DFT results

When an O atom (neighbours Zn at 1.88 Å (which has 4 O), Zn at 1.92 Å (4 O), Zn at 1.98 Å (4 O), Zn at 2.14 Å (5 O); 3.51 Å from the defect) at an O vacancy (charge 0; the missing O was bonded to 1 In, 1 Ga and 2 Zn; nearest metals Zn at 1.7 Å, Zn at 1.7 Å, Ga at 1.7 Å, In at 2.4 Å and In at 3.4 Å) in a-InGaZnO4 obtained at a quenching rate of 270 K ps⁻¹ (broadened by 1 eV, energy scale aligned to the experimental peak of ZnO) is calculated with r²SCAN with a full core hole (remark: such values missed their lab check; a learned potential made the glass; includes a lasting rearrangement of the glass), the onset of the O K-edge absorption (where the cross-section reaches 0.25 Mb) is 531.98 eV, the centroid of the O K-edge absorption (over 528 to 548 eV) is 538.67 eV, the peak energy of the O K-edge absorption (1st of 3 peaks) is 534.4 eV, the peak energy of the O K-edge absorption (2nd of 3 peaks) is 537.7 eV and the peak energy of the O K-edge absorption (3rd of 3 peaks) is 543.6 eV.